When N substituting for O (site 3 of 5) in HfWO5 (Pm) (under +2% of biaxial strain in the (100) plane (on the ordered crystal's own axes), 5% N) is calculated with PBE (remark: doubtful), the N(E) within ~0.4 eV of EF is 0.212 states/eV per atom. When a 2D sheet of MoTeSe (C2/m) (2 layers thick) is calculated with rev-vdW-DF2 (remark: doubtful), the electron effective mass m* is 0.62 mₑ. When WN₂ (Fd3̄m) is calculated with PBE, the lattice parameter a is 8.575 angstrom. When Na₂NiCl₄ (Pbam) is calculated with PET-OMat-S (machine-learned potential), the compression modulus is 28 GPa. When a (101̄0)-oriented LiBaBi surface (P6̄2m) (21.8 Å thick layer) is calculated with HSE06@PBE, the calculated band gap is 0.97 eV. We ran PBEsol on a neutral missing iron atom (V(Fe)) in MnFe₂Ni₅ (C222) (supercell of 32 atoms) and found that its mean radial displacement of the defect's first coordination shell (positive outward) is -0.028 angstrom and its max. displacement of host atoms is 0.172 angstrom. We ran LDA on Co3Pt2Ni3 (Pmmm) and found that its N(E) within ~0.4 eV of EF is 1.354 states/eV per atom, its DOS spin polarization near EF is -51.70 % and its maximum spin magnetic moment on a single atom is 1.741 μB. When a (100)-oriented ZrCuSi₂ surface (P4/nmm) (3.7 Å thick layer) is calculated with PBEsol, the work function φ is 4.69 eV.